Simulation summary

Crystal & Symmetry & Method & Result \\
\hline
TcAu2Tl5 & P21/m & DFT-r2SCAN & cell volume per atom 26 Å³/atom \\
Mn2BiSb & Pnma & r2SCAN with spin-orbit coupling in second variation & μ$_{orb}$ of the most magnetic atom (r2SCAN) 0.041 Bohr magnetons \\